First-principles data

Compound & Symmetry & Case & Functional & Remark & Result \\
\hline
Tl2ReCl2Br4 & C2/m & (001) surface, 11.8 Å film & optB88-vdW & not the ground state & ionization energy 5.59 eV \\
MgPtPdAl(110) slab & F$\bar{4}$3m & thickness t = 8.7 Å & PBEsol & - & N(E) within ~0.2 eV of E$_{F}$ 0.363 states/eV per atom \\
Co$_{2}$AlSi$_{2}$ & P$\bar{3}$m1 & - & LDA & - & N(E) within ~0.4 eV of E$_{F}$ 0.327 states/eV per atom \\
D019 Ti$_{3}$Al(10$\bar{1}$1) slab & - & thickness t = 13.5 Å & HSE06 & - & specific surface energy 2.30 J/m^2 \\
Cs2Al2As2O9 & P-1 & Sn substituting for As, 1 in 8 & PBE0-1/3 & doubtful & calculated widest DOS gap near the Fermi level E$_{F}$ 4.629 eV \\
CuInSi2O6 & R3 & Cd substituting for Cu, 1 in 4 & HSE06 & doubtful: it includes the strain energy of another functional's geometry & substitution energy 1.34 eV \\
Nb2WReSe8 & Pmm2 & Bi substituting for Re, 1 in 4 & rVV10 & doubtful & net spin magnetic moment per cell 0.000 μB \\
BaSeS & Cc & - & PET-OMAD-S+D3(BJ) (machine-learned potential) & - & transverse wave speed c$_{T}$ in a polycrystalline solid 1.321 km/s; Debye temperature Θ$_{D}$ from the average sound velocity 145.1 K \\
ScAs & P6$_{3}$/mmc & neutral vacancy on the Sc sublattice, 32-site supercell, μ_Sc at the Sc-rich limit & PBEsol & - & E$_{f}$ 5.33 eV \\
CsRbNa$_{2}$Se$_{2}$ & P4mm & Pb on the Na site, site fraction 1/8 & LDA & doubtful: it includes the strain energy of another functional's geometry & substitution energy 2.64 eV \\
TiTaMo$_{2}$Co$_{12}$ & P$\bar{6}$m2 & neutral Ti antisite on the Mo site, 48-atom supercell, elemental reference states & PBEsol & - & E$_{f}$ -0.67 eV \\
Nb$_{4}$Co$_{4}$Si$_{3}$Ge & P$\bar{4}$3m & - & HSE06 & - & volume per atom 14.5 Å³/atom \\
Mn$_{3}$SnGe$_{2}$ & P6/mmm & Al on the Sn site, site fraction 1/6 & LDA & doubtful: it includes the strain energy of another functional's geometry & substitution energy 0.29 eV \\
CdZn2Se3 & P21/m & - & PET-OMAD-S+D3(BJ) (machine-learned potential) & - & volume per atom 20.8 Å³/atom \\
HfW$_{2}$MoSi$_{8}$ & Fmmm & As on the Si site (next to 1 Mo, 5 Si and 4 W), site fraction 1/16 & rMS-RPBEl & - & N(E) within ~0.4 eV of E$_{F}$ 0.272 states/eV per atom \\
Sc$_{6}$SiSe$_{5}$ & C2/m & - & PBEsol & - & volume per atom 19.7 Å³/atom \\
SrGaSb(010) slab & Pnma & thickness t = 9.7 Å & r²SCAN & - & electron affinity (EA) 3.54 eV \\
Ir(0001) slab & P6$_{3}$/mmc & thickness t = 6.6 Å & WC & - & N(E) within ~0.2 eV of E$_{F}$ 1.599 states/eV per atom \\
Ni$_{4}$ZnO$_{5}$ & Immm & - & r²SCAN & not the ground state & volume per atom 9.3 Å³/atom \\
KLa2TaO6 & R3 & Ba substituting for K, 1 in 4 & r2SCAN+D3(BJ) & - & substitution energy -0.63 eV \\
V$_{5}$Co & Cmmm & - & PET-OMat-S (machine-learned potential) & - & volume per atom 12.8 Å³/atom \\
ScCu$_{2}$Si & Cmcm & neutral vacancy on the Si sublattice, 32-atom supercell, elemental reference states & PBEsol & - & E$_{f}$ 2.32 eV \\
BeCdHgTe$_{3}$(010) slab & Cm & thickness t = 8.7 Å & HISS+SOC & - & ionization energy 5.71 eV \\
CrRu$_{2}$(010) slab & Pnma & thickness t = 4.0 Å & PBEsol & - & net spin moment 0.37 μB per atom \\